Q: What does HSE06 give for Sn migration by the interstitial mechanism in Si3N4 [P63/m] (β-phase, charge 0)?
A: The migration energy (Em) parallel to [0 0 1] is 0.10 eV.

Q: What does HSE06 give for As-site C complexed with a H interstitial in c-BAs?
A: The defect magnetic moment μ in the q = 0 state is 0 μB and the defect magnetic moment μ in the q = -1 state is 1 μB.

Task: estimate the r2SCAN result for the (001) D023 HfAl3 surface (terminated by Al over Hf and, on the other side, terminated by 2 Al over Al).
Answer: mean surface excess energy per unit area 1.75 J/m^2 and mean direction-averaged surface stress (tensile positive) 0.2 N/m

Q: What does HSE06 give for C on B's site in CaB2C2 [I4/mcm]?
A: The (+1/0) level relative to the valence band maximum is 0.97 eV and the (+1/0) level's depth below the conduction band minimum is 0.03 eV.